Calculated properties

r²SCAN molecular dynamics predicts that one impact of a neutral 25 eV Kr atom on bare Mo(110) (incident along the normal, aimed at a point 0.1 Å from the highest Mo atom, on a line that passes 0.10 Å from Mo at the top and 1.47 Å from Mo 2.1 Å below the top, slab at 0 K, depths below the host's highest atom, negative above it) (remark: one trajectory, not a mean) has a projectile kinetic energy at 1.3 fs of 25.04 eV, a projectile kinetic energy at 9.8 fs of 25.05 eV, a projectile kinetic energy at 18.4 fs of 24.98 eV, a projectile kinetic energy at 27 fs of 23.93 eV, a projectile kinetic energy at 36.4 fs of 13.01 eV and a projectile kinetic energy at 41 fs of 3.68 eV. HSE06 on r²SCAN geometries predicts that an In atom (bonded to 5 O; 3.25 Å from the defect) at an O vacancy holding two H (charge +2; as one H on metal and a hydroxyl; the missing O was bonded to 1 In and 2 Zn; nearest metals Zn at 1.9 Å, Zn at 2.0 Å, In at 2.1 Å, In at 3.3 Å and Ga at 3.4 Å) in In-Ga-Zn oxide (amorphous, 3:1:2 metal atomic ratio) (remark: such values missed their lab check, which had only other elements; a learned potential made the glass) has a ¹¹⁵In NMR quadrupolar coupling parameter C_Q of -190 MHz. r²SCAN molecular dynamics gives the recoil ejection of SiO from the surface of Si₀.₅Ge₀.₅(100)-(2×1) with one H per dimer atom plus 13.1 additional O per nm² (recoil of 22.4 eV along the outward normal given to the entire SiO group with the ligands it shares with neighbours, 3 Si–O and 1 O–Si surface bonds, Si 4.83 Å beneath the top atom, cell area 1.22 nm², 0 K, one trajectory) an outward normal displacement Δz of SiO at 64.47 fs of 3.54 angstrom, an outward normal displacement Δz of SiO at 81.25 fs of 4.03 angstrom, an outward normal displacement Δz of SiO at 103.75 fs of 4.52 angstrom, an outward normal displacement Δz of SiO at 129.25 fs of 5.03 angstrom, an outward normal displacement Δz of SiO at 159.11 fs of 5.51 angstrom and an outward normal displacement Δz of SiO at 191.71 fs of 6.01 angstrom. GGA-PBEsol gives Ru diffusion along the coincidence interface of Cu(111) with Ti(0001) (4:3 surface unit cells, twist angle 30°, in-plane strain in Ti of -0.6% and -0.6%) (remark: the same calculation in r2SCAN missed its lab check; an idealized interface; metastable, as the host can rebuild around the defect) a Ru_Cu–V_Cu pair migration barrier along [1̄01] of 1.16 eV and a Ru_Cu–V_Cu pair migration barrier along [12̄1] of 1.16 eV. GGA-PBEsol gives anatase-type TiO₂ with Ti-site co-doping by 2 Y and 1 Mo per 16 formula units (energetically most favorable arrangement found, stress-free cell (P1), referred to ideal anatase axes with a ≤ b, mechanically clamped single-domain response at 0 K) (remark: the same calculation in r2SCAN+rVV10 missed its lab check; the cell is polar, so this may be a frozen ferroelectric's response) a secant permittivity along b between ±1 MV/cm of 50.1, an induced polarisation along the b axis at 1 MV/cm, in the stiffer sense of 4.28 μC/cm², an energy storage density at 1 MV/cm along b, in the stiffer direction of 2.12 J/cm³, a b-axis polarization induced by a 1 MV/cm field of the softer polarity of 4.42 μC/cm² and an ESD at 1 MV/cm along b (softer bias polarity) of 2.21 J/cm³. PBEsol on r²SCAN geometries predicts that substitutional La on the Al site (La_Al) in cubic AuAl₂ (space group #225) (remark: not checked against measurements) has a heat of solution of lanthanum (references: bulk La and bulk Al) of 1.78 eV. LDA on r²SCAN+rVV10 geometries predicts that a shorted capacitor of wurtzite ZnO (0001) between N-ended VN(111) electrodes (8 cation planes thick, rock-salt VN strained to fit the film, abrupt single-domain model) (remark: not checked against measurements; an electrode reconstructed; a band edge is near the Fermi level in r2SCAN+rVV10, so carriers may spill into the film) has an internal electric field along the film normal (positive along the polarization) of -3.9 MV/cm. PBEsol ΔSCF on r²SCAN+rVV10 geometries predicts that a surface Co atom (bonded to 9 Co, and to Mg of the adsorbate; 0.1 Å below the adsorbate-free surface's top heavy atom; one of 3 alike) beside intact adsorbed MgCp2 on bare Co(0001) surface (surface coverage 1.19 nm⁻²) (remark: its lab check passed, but had no case like this; partly dissociated, with a bond stretched by over 18%; at best metastable, as a reacted form is lower; about the mean of a spin-split line) has a ΔBE(Co 2p3/2) vs. the substrate peak of -0.15 eV. r²SCAN on r²SCAN+rVV10 geometries gives a C atom (in C9H15Pt; bonded to H, 2 C and Pt, and to Pt of the surface) of the adsorbed product of the step Pt(MeCp)Me3 → C9H15Pt* + H* (Pt(MeCp)Me3 dissociates at a C-H bond of the ring's methyl) on (2×2)-O_fcc/Pt(111) at θ_O = 0.25 (surface coverage 0.94 nm⁻²) (remark: the program warned about the relaxation's electronic state; the product may have lower forms) a ground-state partial charge on C from Bader analysis of -0.17 e, a Bader charge on C in the core-hole state, including the charge of the hole of -1.13 e and an increase in the adsorbate's Bader electron population with the core hole (an overestimate of the charge transfer) of 0.76. optB88-vdW//rev-vdW-DF2 gives the reaction Ru(cymene)(chd)* → Ru(cymene)* + chd* on Ru(0001) precovered with 5.7 NH per nm² (1.59 nm² cell, chd: 1,3-cyclohexadiene, cymene: p-cymene) (remark: the same calculation in rev-vdW-DF2 missed its lab check on clean surfaces' barriers; the barrier may be too high, as the path starts above the reactants' lowest state; the clean surface's value is doubtful; it binds differently on the clean surface) a transition-state energy relative to that on the clean surface, both referenced to the gas phase of 1.88 eV. rev-vdW-DF2 predicts that COOH adsorbed on the Al-terminated NiAl(100) surface has a minimum adsorbate–surface O–Al distance of 1.90 angstrom, a minimum adsorbate–surface C–Al distance of 2.04 angstrom, a longest O-C bond length in the adsorbate of 1.33 angstrom and an O–H bond distance in the adsorbate of 0.99 angstrom. ωB97M-V/SMD//B3LYP-D4 gives the third intermediate in the aqueous cleavage of the Si-Si bond of SiF3-SiH2SiH3 (a cluster model of silicon) by OH⁻ (3 further explicit waters, etchant at 1 mol/L, associative path; at this point: with the bond broken and a new group on the center) an intrinsic atomic orbital (IAO) charge on the Si center of 2.11 e, a charge of the departing Si atom in the intrinsic atomic orbital basis of -0.36 e and a bond order (Wiberg) of the new Si–O linkage of 0.89. GGA-PBEsol predicts that Ru diffusion along the coincidence interface of Rh(111) with Ti-terminated TiN(111) (matched at 16:13 surface cells, rotated by 13.9°, TiN strained by -0.4% and -0.4%) (remark: the same calculation in r2SCAN missed its lab check; an idealized interface; metastable, as the host can rebuild around the defect; not relaxed in its magnetic state) has a segregation energy referenced to the solute's lowest-energy site in bulk Rh (negative values favor segregation) of 0.07 eV. r²SCAN predicts that Cl on O's site in amorphous In-Ga-Zn oxide (In:Ga:Zn = 1:1:2) (at an O site originally bonded to Zn at 1.94 Å, Zn at 2.00 Å, In at 2.12 Å, Ga at 2.14 Å, Fermi level at the conduction band minimum, against ½Cl2 and ½O2) (remark: a learned potential made the glass; not checked against measurements; one site in one model; includes a lasting rearrangement of the glass) has a formation energy of the defect in the +1 charge state of 1.13 eV. transition-state theory with Eckart tunneling on r²SCAN-D4//ωB97X-D3(BJ) gives the gas-phase Ir(acac)(cod) + SiH₂Cl₂ oxidative addition yielding Ir(SiH₂Cl)(acac)(cod)Cl (acac: acetylacetonate, cod: 1,5-cyclooctadiene) (remark: the same calculation in ωB97M-V missed its lab check on rates; may be far slower at low pressure) a log10 of the bimolecular rate constant in cm³/(molecule·s) at 100 °C (high-pressure limit) of -20.8, a log10 of the bimolecular rate constant in cm³/(molecule·s) at 200 °C (high-pressure limit) of -19.8, a log10 of the bimolecular rate constant in cm³/(molecule·s) at 300 °C (high-pressure limit) of -19.1 and a log10 of the bimolecular rate constant in cm³/(molecule·s) at 400 °C (high-pressure limit) of -18.6. RPBE//rev-vdW-DF2 gives Ru(acac)2 adsorbed on Al-terminated RuAl(100) precovered with 7.4 Al per nm² (1.61 nm² cell, acac: acetylacetonate) (remark: the same calculation in rev-vdW-DF2 missed its lab check on clean surfaces) a formation energy taking Ru(s), CH₄(g), H₂O(g) and H₂(g) as the reference states of 11.33 eV. r²SCAN+rVV10//rev-vdW-DF2 gives SiI₂CH₃* → CH₃* + SiI₂* on the Sc/Si-terminated ScSi(010) surface (lattice parameters c < a < b) (remark: the same calculation in rev-vdW-DF2 missed its lab check; only an estimate, as no saddle converged; a reactant or product has no intact minimum; further bonds break past the saddle) an activation barrier relative to the adsorbed reactant of 0.45 eV. BEEF-vdW + harmonic transition-state theory on rescaled rev-vdW-DF2 geometries and vibrations predicts that migration of atomic nitrogen out toward the stepped (211) face of iridium (N adlayer at 5.5 at./nm² (4 at./cell), only the most weakly held atom starting below the surface, from its energetically preferred site within a depth of 2.15 Å to its preferred surface site) (remark: not checked against measurements) has a log10 of the rate coefficient in 1/s at 200 °C of 9.5, a log10 of the rate coefficient in 1/s at 300 °C of 10.1 and a log10 of the rate coefficient in 1/s at 400 °C of 10.6. HSE06 gives a substitutional S on the site of a threefold N with three Ga neighbours, near an interface of Si₃N₄ on polar GaN (N-face GaN(0001̄)/Si₃N₄, interface no. 2, 1.0 Å on the GaN side) (remark: one site in one model; this method missed its lab check) an A_iso(14N) of the atom with the highest spin population, q = +1 of 35.1 MHz. LAK on r²SCAN geometries predicts that an O atom (bonded to 3 Ga; 3.40 Å from the defect) at an O vacancy (charge 0; the missing O was bonded to 3 Ga; nearest metals Ga at 1.6 Å, Ga at 1.7 Å, Ga at 2.3 Å, Ga at 3.2 Å and Ga at 3.3 Å) in amorphous gallium zinc oxide with an atomic Ga:Zn ratio of 5:1 (remark: such values missed their lab check; a learned potential made the glass; includes a lasting rearrangement of the glass) has an oxygen-17 quadrupolar coupling C_Q of 5.36 MHz. r²SCAN+rVV10 gives the reaction Zn-O + NH3 → Zn-NH2 + H-O of one molecule with one Zn-O bond in a-ZnSnO₃ (at the TS of a representative 2.09 Å Zn–O bond, attacked Zn with 4 O neighbours, leaving O with 2 Sn and 1 Zn at 95°, 140° to the bond) (remark: a learned potential made the glass; other bonds change too) an imaginary frequency ν‡ with the rest of the glass network frozen of 518 cm^-1, an interatomic distance from the attacked Zn center to the leaving-group O of 3.07 angstrom, an internuclear distance r between the attacked zinc and the nitrogen of the attacking molecule of 2.00 angstrom, a distance of the transferred hydrogen atom from the molecule's nitrogen atom of 1.41 angstrom and a distance between the leaving O and the transferred H of 1.14 angstrom. r²SCAN predicts that Cr on Ti's site in TiB2 (space group P6/mmm) has a net Bader charge of chromium of 1.10 e, a Cr site moment, m(Cr) of 1.77 μ_B, a trace of the relaxation volume tensor of -2.0 Å3, a shortest Cr-B interatomic distance of 2.36 angstrom and a shortest Cr-Ti interatomic distance of 3.03 angstrom. r²SCAN+rVV10 on r²SCAN geometries predicts that one impact of a neutral 25 eV Ne atom on initially bare Si(100), with buckled dimers (p(2×2)), after adding 13.5 F per nm² (incident along the normal, on a line that passes 0.72 Å from F 1.0 Å above the top and 1.81 Å from Si 0.2 Å below the top, slab at 0 K) (remark: not checked against measurements; one trajectory, not a mean; too near zero to tell its sign) has a ΔE from the pre-impact slab and free projectile to the relaxed slab and everything that left it, at rest of -0.06 eV. RPBE ΔSCF on r²SCAN+rVV10 geometries predicts that an O atom (bonded to C and Si, and to Ti of the surface; O-C 1.42 Å, O-Si 1.78 Å, O-surface Ti 2.10 Å; one of 2 alike) of intact adsorbed Si(OEt)4 on pristine TiN (100) facet (surface coverage 0.86 nm⁻²) (remark: its lab check passed, but had no case like this; the hole is probably overscreened in this small cell) has an O 1s BE (vs. EF, one-point calibration to experiment) of 532.75 eV. r²SCAN on HSE06 geometries gives substitutional Na on the Al site (Na_Al) in α-Al₂O₃ (space group #167) (charge 0, spin 1, about C1 symmetry, nucleus: Na with 6 O at 2.04 to 2.24 Å, part of the defect, 2.1 Å from the atom with the most spin) an e²qQ/h for ²³Na of -5.19 MHz and a local spin population from Voronoi analysis of 0.022 electrons. RPBE on r²SCAN geometries gives an extra K atom in amorphous ZrB2 (relaxed from the largest voids, mean over sites) (remark: not checked against measurements; a learned potential made the glass) an E_sol (ref. bulk K) of 4.43 eV. GGA-PBEsol predicts that the band of the Al-O stretch of OH bonded to Al (mixed with the motion of the slab's own bonds; 2 modes per cell) at the reacting site after the step O-H* + SiMe3(NMe2) → O-SiMe3* + HNMe2 on AlN(101̄0) fully covered with Al–OH and N–H groups (one adsorbate per top-layer Al or N) (in-plane cell area of 0.9 nm²) (remark: the product may have lower forms) has an intensity-weighted mean harmonic frequency of 758 cm^-1. LAK on r²SCAN geometries gives an O atom (bonded to 3 Ga and 1 Zn; 3.11 Å from the defect) at an O vacancy (charge 0; the missing O was bonded to 2 Ga and 1 Zn; nearest metals Ga at 1.5 Å, Ga at 1.7 Å, Ga at 3.5 Å, Ga at 3.6 Å and Zn at 3.6 Å) in amorphous Ga-Zn oxide (Ga:Zn = 1:1) (remark: such values missed their lab check; a learned potential made the glass; includes a lasting rearrangement of the glass) an oxygen-17 quadrupolar coupling C_Q of 3.84 MHz. transition-state theory with Eckart tunneling on PW6B95-D3(BJ)//ωB97X-D3(BJ) predicts that the gas-phase proton-transfer reaction Mo(CH₂CHCH₂)₄ + HI → Mo(CH₂CHCH₂)₃I + CH₃CHCH₂ (remark: the same calculation in ωB97M-V missed its lab check on rates) has a log10 of the bimolecular rate constant in cm³/(molecule·s) at 100 °C (high-pressure limit) of -19.8, a log10 of the bimolecular rate constant in cm³/(molecule·s) at 200 °C (high-pressure limit) of -18.4, a log10 of the bimolecular rate constant in cm³/(molecule·s) at 300 °C (high-pressure limit) of -17.4 and a log10 of the bimolecular rate constant in cm³/(molecule·s) at 400 °C (high-pressure limit) of -16.7. binary-encounter-Bethe (BEB) theory on G0W0 levels//ωB97X-D3(BJ) predicts that gaseous As(OH)3 (name: trihydroxyarsine) (remark: not checked against measurements) has an electron energy at which the ionization cross section peaks of 86 eV. r²SCAN on HSE06 geometries gives substitutional Ga on the Mg site adjacent to substitutional Ti on the Mg site (Ga_Mg–Ti_Mg) in periclase (MgO) (charge -1, spin 1, about C2v symmetry, nucleus: Ti with 6 O at 2.16 to 2.28 Å, part of the defect and with the most spin) (remark: not checked against measurements) a CQ(⁴⁷Ti) of -39.3 MHz. rev-vdW-DF2 predicts that the band of the antisymmetric Si-O stretch of O bonded to two Si and Y (one mode per cell) at the reacting site after the step Y-O-H* + HfCl4 → Y-O-HfCl3* + HCl (earlier: YCp3 binds at O-H and loses Cp as CpH, then H2O replaces the grafted group's Cp with OH, releasing CpH (twice)) on OH-terminated α-cristobalite SiO₂(101) with 4.9 single Si-OH groups per nm² (in-plane cell area of 1.6 nm²) (remark: such values missed their lab check in r2SCAN+rVV10; one OH had gained or lost an atom beforehand, which the equation doesn't show; the product may have lower forms) has a harm. freq. of 1007 cm^-1.